Computed values

With optB88-vdW, we obtain for a (001)-oriented CaNi4Sb2 surface in P42/mnm (9.8 Å thick film) a density of states within about 0.2 eV of the Fermi level of 0.986 states/eV per atom. Calculations on a (100)-oriented BaAg3Sn surface in I4mm (5.0 Å thick film) with GGA-PBEsol yield a density of states within about 0.2 eV of the Fermi level of 0.598 states/eV per atom.